{"formula": "Fe2B", "sg": "I4/mcm", "case": "Ru substituting for Fe, 1 in 16", "xc": "DFT-PBEsol", "density of states within about 0.4 eV of the Fermi level [states/eV per atom]": 0.868, "spin polarisation near the Fermi level [%]": -4.62, "net spin moment of the cell [μB]": 24.6, "largest spin moment on one atom [μB]": 1.828}
{"formula": "Co9B2CSn3", "sg": "P-3m1", "xc": "DFT-PBEsol", "density of states within about 0.4 eV of the Fermi level [states/eV per atom]": 0.803, "energy of mixing from Co3BSn and Co3CSn in the Pm-3m structure [meV/atom]": -9.283}
{"formula": "Zn3AlGa4", "sg": "R-3m", "xc": "DFT-PBEsol", "density of states within about 0.4 eV of the Fermi level [states/eV per atom]": 0.350, "highest zone-centre vibration of the computed cell [cm⁻¹]": 273.2}
{"formula": "Y2Ga3Al3", "sg": "R-3m", "case": "neutral Y(Al), 32-atom cell", "xc": "DFT-HSE06", "density of states within about 0.4 eV of the Fermi level [states/eV per atom]": 0.309}
{"formula": "Ni6In2N", "sg": "P4/mmm", "case": "neutral N(i), 36-atom cell", "xc": "r²SCAN+rVV10", "density of states within about 0.4 eV of the Fermi level [states/eV per atom]": 0.681}
{"formula": "Ni5Cu3In4", "sg": "P3m1", "case": "Pd(Cu) (next to 5 In and 9 Ni), 1 in 9", "xc": "DFT-HSE06", "density of states within about 0.4 eV of the Fermi level [states/eV per atom]": 0.371}
{"formula": "Cu9Zn2Ge", "sg": "P4/mmm", "xc": "DFT-PBEsol", "density of states within about 0.4 eV of the Fermi level [states/eV per atom]": 0.294}
{"formula": "Zr6IrSn2", "sg": "P-62m", "case": "Pb(Sn), 1 in 6", "xc": "MVS", "density of states within about 0.4 eV of the Fermi level [states/eV per atom]": 0.840}
{"formula": "Zr2Al2Si2C5", "sg": "R-3m", "case": "B substituting for C (4-fold site), 1 in 15", "xc": "DFT-r2SCAN", "density of states within about 0.4 eV of the Fermi level [states/eV per atom]": 0.108}
{"formula": "MoRuGe4", "sg": "P21/m", "xc": "DFT-r2SCAN", "density of states within about 0.4 eV of the Fermi level [states/eV per atom]": 0.380}
{"formula": "Ba2Pd6BSb", "sg": "C2/m", "xc": "DFT-r2SCAN", "remark": "doubtful: the average over energy may be far from the value at the Fermi level itself, and can even change the other way", "density of states within about 0.4 eV of the Fermi level [states/eV per atom]": 0.479}
{"formula": "SrAu2Zn2", "sg": "I4/mmm", "xc": "PBEsol+SOC", "density of states within about 0.4 eV of the Fermi level [states/eV per atom]": 0.410}
{"formula": "Pd5Au2Cu", "sg": "Pbam", "xc": "HISS", "density of states within about 0.4 eV of the Fermi level [states/eV per atom]": 0.466}
{"formula": "Ca2AuCu3Ge4", "sg": "P-4m2", "case": "neutral Cu(Ge) (site 3 of 3), 30-atom cell", "xc": "DFT-r2SCAN", "density of states within about 0.4 eV of the Fermi level [states/eV per atom]": 0.379}
{"formula": "BaPd2Bi3", "sg": "R-3m", "xc": "DFT-r2SCAN", "density of states within about 0.4 eV of the Fermi level [states/eV per atom]": 0.367}
{"formula": "Pt2ZnSi2", "sg": "C2/m", "xc": "DFT-PBEsol", "density of states within about 0.4 eV of the Fermi level [states/eV per atom]": 0.271, "shear modulus (Hill average) [GPa]": 62.08, "Young's modulus (Hill average) [GPa]": 165.1, "Poisson's ratio (Hill average)": 0.330}